Relaxed structures from a DFT study of the reaction MoOF4* → MoF4* + O* on Mo(110) precovered with 7.1 CH3 per nm²

They can include metastable forms and reference structures, such as a clean host or a free molecule. Learned potentials proposed many of the starting structures, and made any amorphous part.

A slab (C8H24Mo64), relaxed in rev-vdW-DF2 with the first 32 atoms held:
96
Lattice="10.9074 0 0 -3.6358 10.2836 0 0 0 22.5" pbc="T T F"
Mo 0 0 6
Mo 2.727 0 6
Mo 5.454 0 6
Mo 8.181 0 6
Mo -0.909 2.571 6
Mo 1.818 2.571 6
Mo 4.545 2.571 6
Mo 7.272 2.571 6
Mo -1.818 5.142 6
Mo 0.909 5.142 6
Mo 3.636 5.142 6
Mo 6.363 5.142 6
Mo -2.727 7.713 6
Mo 0 7.713 6
Mo 2.727 7.713 6
Mo 5.454 7.713 6
Mo 0.909 1.285 8.226
Mo 3.636 1.285 8.226
Mo 6.363 1.285 8.226
Mo 9.089 1.285 8.226
Mo 0 3.856 8.226
Mo 2.727 3.856 8.226
Mo 5.454 3.856 8.226
Mo 8.181 3.856 8.226
Mo -0.909 6.427 8.226
Mo 1.818 6.427 8.226
Mo 4.545 6.427 8.226
Mo 7.272 6.427 8.226
Mo -1.818 8.998 8.226
Mo 0.909 8.998 8.226
Mo 3.636 8.998 8.226
Mo 6.363 8.998 8.226
Mo 2.732 0.008 10.444
Mo 5.472 0.001 10.433
Mo 4.584 2.571 10.447
Mo 7.248 2.59 10.434
Mo 8.179 7.706 10.441
Mo 8.155 0.006 10.464
Mo 10.904 0.005 10.465
Mo -0.907 2.576 10.47
Mo 1.809 2.576 10.466
Mo -1.814 5.142 10.488
Mo 0.918 5.143 10.5
Mo 3.628 5.141 10.466
Mo 6.363 5.161 10.469
Mo 0.004 7.698 10.464
Mo 2.727 7.69 10.452
Mo 5.439 7.7 10.465
Mo 9.033 1.319 12.535
Mo 0.913 8.915 12.541
Mo 3.587 1.203 12.571
Mo 2.732 3.806 12.573
Mo 5.448 3.791 12.611
Mo 8.227 3.903 12.629
Mo -0.948 6.541 12.626
Mo 3.646 9.008 12.614
Mo -1.827 9.053 12.604
Mo 6.405 9.065 12.602
Mo 0.886 1.282 12.717
Mo 1.847 6.389 12.737
Mo 7.264 6.449 12.666
Mo 4.585 6.483 12.677
Mo 6.337 1.264 12.794
Mo -0.027 3.832 12.759
C 2.259 0.449 14.413
C 10.05 0.448 14.37
C 0.553 7.426 14.397
C 1.836 4.55 14.472
H 3.36 0.645 14.601
C 5.765 2.567 14.645
C 9.499 3.977 14.646
C 5.824 6.442 14.614
H 0.515 8.54 14.6
C 3.097 10.119 14.629
H 5.328 3.608 14.718
H 8.37 3.957 14.745
H -0.492 7.087 14.686
H 3.541 9.074 14.714
H -1.514 9.65 14.72
H 6.341 9.664 14.733
H 9.135 0.953 14.763
H 2.625 3.819 14.803
H 6.944 6.533 14.781
H -0.035 0.893 14.948
H 2.178 5.513 14.906
H 0.912 4.262 15.003
H 5.42 7.33 15.132
H 2.123 10.028 15.136
H 1.775 1.018 15.226
H 5.021 1.971 15.196
H 6.686 2.607 15.249
H -1.08 3.111 15.245
H -1.147 4.902 15.185
H 5.55 5.548 15.199
H 1.187 7.069 15.225
H 7.388 0.433 15.28
